{"formula": "β-InSe", "case": "uniaxial [11-20] strain of +1%", "xc": "r2SCAN+D3(BJ)", "lattice constant c [Å]": 16.91, "density [g/cm³]": 5.397, "mean distance to the nearest neighbour [Å]": 2.643, "shortest distance from Se to its first shell of neighbours [Å]": 2.643, "longest distance from Se to its first shell of neighbours [Å]": 2.648, "mean transverse strain [%]": -0.276, "lab value": "unstrained InSe (hexagonal, P63/mmc): density = 5.55 g/cm³; unstrained InSe (β, P63/mmc): a = 4, c = 16.62 Å (exfoliated flakes, X-ray diffraction)"}
{"formula": "HfGaAl2", "sg": "P4/mmm, No. 123", "xc": "revTPSS", "formation energy [eV per atom]": -0.41}
{"formula": "NbIr", "sg": "P4/mmm", "xc": "vdW-DF3-opt1", "formation energy [eV per atom]": -0.54}
{"formula": "MoRu2Ni2", "sg": "I4mm, No. 107", "case": "+1.5% [001]/[110] shear strain", "xc": "PBEsol", "remark": "without LO-TO splitting", "highest zone-center phonon frequency [cm⁻¹]": 255}
{"formula": "Rh5InAl4", "sg": "P4/mmm", "xc": "MACE-MPA-0 (machine-learned potential)", "formation energy [eV per atom]": -0.96}
{"formula": "HgMg2S3", "sg": "Cm, No. 8", "xc": "MACE-MPA-0 (machine-learned potential)", "highest zone-centre vibration of the computed cell [cm⁻¹]": 334.9}
{"formula": "CsLaO2", "sg": "P63/mmc, No. 194", "xc": "r²SCAN", "calculated band gap [eV]": 3.36}
{"formula": "MoMnFeAl", "sg": "P4mm, No. 99", "case": "(100) in-plane biaxial strain of +1.2%", "xc": "PBEsol", "density of states within about 0.2 eV of the Fermi level [states/eV per atom]": 0.454, "mean Fermi velocity [10⁵ m/s]": 2.560, "energy relative to the unstrained cell [meV/atom]": 4.510, "mean in-plane stress, positive in tension [GPa]": 4.883}
{"formula": "MgPb2SnSe4", "sg": "C2/m, No. 12", "case": "2 GPa", "xc": "HSE06", "remark": "without LO-TO splitting", "highest zone-center phonon frequency [cm⁻¹]": 206}
{"formula": "NaAgCl6", "sg": "R-3, No. 148", "xc": "PBEsol", "lowest optical phonon at the zone centre (negative if imaginary) [cm⁻¹]": 41.45}
{"formula": "PdNiGeSi", "sg": "Pmn21, No. 31", "xc": "r²SCAN", "density [g/cm³]": 7.830, "mean distance to the nearest neighbour [Å]": 2.367, "lattice constant a [Å]": 3.450, "lattice constant b [Å]": 5.475, "lattice constant c [Å]": 5.969, "mean distance from the Pd site to its 10 nearest neighbours [Å]": 2.626}
{"formula": "CuSn", "sg": "P21/m", "xc": "HSE06", "formation energy [eV per atom]": 0.04}
{"formula": "CdHgZnTe3", "sg": "Imm2", "xc": "RS-DDH", "calculated smallest direct gap [eV]": 0.916}
{"formula": "La2SnSe4", "sg": "C2/m, No. 12", "xc": "BLYP", "formation energy [eV per atom]": -1.59}
{"formula": "Ir4GeSi", "sg": "P4mm", "xc": "r2SCAN+rVV10", "density of states within about 0.2 eV of the Fermi level [states/eV per atom]": 0.979}
{"formula": "ScLiS2", "sg": "R-3m, No. 166", "xc": "optB86b-vdW", "volume [Å³ per atom]": 22.5}
{"formula": "LiYCl4", "sg": "C2/m, No. 12", "case": "uniaxially strained by +2% along [010], zero transverse strain", "xc": "r2SCAN+D3(BJ)-ATM", "energy relative to the unstrained cell [meV/atom]": 1.718, "uniaxial stress, positive in tension [GPa]": 1.078}
{"formula": "Ir2CoNi", "sg": "C2/m, No. 12", "case": "uniaxial [100] strain of -0.75%", "xc": "PBEsol", "volume [Å³ per atom]": 12.4}
{"formula": "CdH4O2BrCl", "sg": "Cm, No. 8", "case": "using the MgH4O2BrCl cell parameters", "xc": "SOGGA11-X", "calculated band gap [eV]": 6.21}
{"formula": "HgAg2SiTe4", "sg": "I-42m", "xc": "PBEsol", "lowest optical phonon at the zone centre (negative if imaginary) [cm⁻¹]": 22.71, "mean lattice thermal conductivity at 300 K [W/(m K)]": 1.075, "lattice thermal conductivity across the c axis at 300 K [W/(m K)]": 1.121, "lattice thermal conductivity along the c axis at 300 K [W/(m K)]": 0.983, "mean lattice thermal conductivity at 300 K with a single isotope of each element [W/(m K)]": 1.084}
{"formula": "PbB2ZrSO5", "sg": "P1, No. 1", "xc": "TASK", "remark": "doubtful", "hole mass (harmonic mean over directions) [m_e]": 1.379}
{"formula": "AgCu2I4", "sg": "P-42m, No. 111", "case": "(001) in-plane biaxial strain of +2.4%", "xc": "PET-MAD-S 1.6 (machine-learned potential)", "energy relative to the unstrained cell [meV/atom]": 3.087, "mean in-plane stress, positive in tension [GPa]": 0.626}
{"formula": "BeZn2CdSe4", "sg": "P-42m", "xc": "MACE-MPA-0 (machine-learned potential)", "shear modulus (Hill average) [GPa]": 25.43, "Young's modulus (Hill average) [GPa]": 66.47, "elastic constant C11 [GPa]": 81.89, "elastic constant C12 [GPa]": 46.78, "elastic constant C13 [GPa]": 46.04, "elastic constant C33 [GPa]": 75.00}
{"formula": "Zn2GaNO2", "sg": "Cmc21, No. 36", "xc": "PBEsol", "hole mass (harmonic mean over directions) [m_e]": 0.562, "shear modulus (Hill average) [GPa]": 57.36, "Young's modulus (Hill average) [GPa]": 153.1, "Poisson's ratio (Hill average)": 0.335, "longitudinal speed of sound in a polycrystal [km/s]": 6.285}
{"formula": "ZrGe2CuN", "sg": "P4/mmm, No. 123", "xc": "r²SCAN", "volume [Å³ per atom]": 15.6}
{"formula": "Pt6AuMn", "sg": "Fm-3m", "xc": "SCAN+rVV10", "remark": "not the ground state", "volume [Å³ per atom]": 14.9}
{"formula": "YAgSe2", "sg": "P-421m", "xc": "r²SCAN", "calculated smallest direct gap [eV]": 1.359}
{"formula": "Zr2N", "sg": "I41/amd, No. 141", "case": "under biaxial strain of +4.5% in the (001) plane, other dimensions fixed", "xc": "PBEsol", "lowest optical phonon at the zone centre (negative if imaginary) [cm⁻¹]": 151.2}
{"formula": "V2AlC MAX phase", "sg": "P63/mmc, No. 194", "case": "uniaxial [1-100] strain of +4.5%", "xc": "PET-MAD-S 1.6 (machine-learned potential)", "volume [Å³ per atom]": 12.2}
{"formula": "LuO3", "sg": "Cmcm, No. 63", "case": "(001) in-plane biaxial strain of -1%", "xc": "HSE06", "volume [Å³ per atom]": 11.5}
{"formula": "Zr6N", "sg": "P-31m, No. 162", "xc": "PET-MAD-S 1.6 (machine-learned potential)", "volume [Å³ per atom]": 20.9}
{"formula": "stannite-type Ag2ZnSnS4", "case": "(110) in-plane biaxial strain of +1%", "xc": "HSE06", "strain normal to the (110) plane [%]": -0.803}